{"formula": "Al3S4", "sg": "Fd-3m", "xc": "r²SCAN", "ρ [g/cm^3]": 2.76, "formation energy with respect to competing phases [meV atom⁻¹]": 129, "cohesive energy of the solid [eV atom⁻¹]": 4.28, "D(E_F) [per eV per atom]": 0.22}
{"formula": "VMoMn2Si2", "sg": "P-62m", "xc": "r²SCAN", "ρ [g/cm^3]": 6.60, "formation energy with respect to competing phases [meV atom⁻¹]": 27, "cohesive energy of the solid [eV atom⁻¹]": 4.77, "D(E_F) [per eV per atom]": 0.41}